hybrid DFT (HSE06) predicts that the silicon atom jump along the Si⁰–Si¹⁺–O pathway at the Si(110)–SiO2 interface strained by +3.2% (entry 47 of model C, with Si–Si length 2.35 Å and Si–O–Si bond angle 141°) has a formation energy relative to the atom in crystalline Si of 4.17 eV, an energy change in the hop of -1.63 eV and a migration barrier of 0.701 eV.
PET-MAD (a learned potential) gives the P jump along the O-Si⁴⁺-O unit around site 24 (Si-O-Si bond angles of 145° and 134°) in model D of the Si(111)-SiO2 interface a formation energy relative to the atom in crystalline Si of 3.92 eV and an energy change in the hop of 0.746 eV.